{"compound": "triclinic Ag₅AlTe₄", "space_group": "P1, no. 1", "method": "r2SCAN+rVV10", "volume [Å³ per atom]": 27}